monoclinic ZrO2(-111) ALD starting surface with 4.5 bridging hydroxyls (OH) per nm², reaction O-H* + TaCl5 → O-TaCl4* + HCl (first ligand exchange), 1.33 nm² cell by RPBE//r²SCAN+rVV10 (remark: r2SCAN+rVV10 missed its lab check on barriers; the saddle covers only part of the step) -> transition-state energy (relative to the separated reactants) -0.19 eV, overall barrier (largest rise from any state to a later one, desorption included) 0.72 eV
decomposition of adsorbed SiFN(CH3)2 to adsorbed N(CH3)2 and adsorbed SiF on Co/Si-terminated CoSi2(110) by harmonic transition-state theory on rev-vdW-DF2 (remark: this method missed its lab check on barriers; the surface itself rearranges) -> log10 of the forward rate constant in s⁻¹ (200 °C) 8.9, log10 of the forward rate constant in s⁻¹ (300 °C) 9.8, log10 of the forward rate constant in s⁻¹ (400 °C) 10.4
bare Pd(111), ordered monolayer of the amine C8H19N (R-NH2 → RNH2*, R = octyl), 4.36 molecules per nm², 2 per cell by rev-vdW-DF2 (remark: r2SCAN+rVV10's magnetism here may be an artefact) -> number of gauche bonds in the tails 0 per cell, mean number of bonds to the surface 1 per molecule, mean bond length from the molecule's N to the surface's Pd 2.18 Å
GaMe3 adsorbed on α-quartz SiO2(0001) with 9.7 F per nm², coverage 0.70 per nm², intact by rev-vdW-DF2//r²SCAN+rVV10 (remark: not checked against measurements) -> adsorption energy (negative if bound) -0.27 eV
reactant-complex minimum on the gas-phase potential energy surface for the silylation SnCl2 + SiH2Cl2 → Sn(SiHCl2)Cl + HCl, singlet by ωB97X-D3(BJ) -> H-Cl distance (bond that the reaction forms) 3.09 Å, H-Cl Mayer bond order (bond that the reaction forms) 0.00
zinc blende indium(III) phosphide, As_{In}, charge +1, spin 1/2, about Td symmetry, nucleus: P with 1 As at 2.47 Å and 3 In at 2.60 Å, with the most spin, mean of 4 alike by HSE06 (remark: the isotropic part lacks core polarization) -> principal ³¹P hyperfine value (smallest in size) 182 MHz, principal ³¹P hyperfine value (middle in size) 182 MHz, principal ³¹P hyperfine value (largest in size) 349 MHz
BAs (F-43m) with a substitutional tellurium concentration of 1.1×10²¹ cm⁻³ (3.12% of the arsenic sublattice), periodic array of neutral dopants, at the undoped r2SCAN lattice by r2SCAN (remark: not checked against measurements) -> change from spin-orbit coupling in the Fermi level's depth in the band (undoped host with as many electrons in rigid bands) 0.000 eV
ZnF2(110) with one added ZnF2 unit, ligand transfer F* + SiCl2(CH3)2 → Cl* + SiFCl(CH3)2, which hands Cl to the added Zn atom (originally bonded to 5 F), 1.65 nm² cell by r²SCAN+rVV10 (remark: this method missed its lab check on barriers; the product has a lower form) -> overall barrier (largest rise from any state to a later one, desorption included) 1.34 eV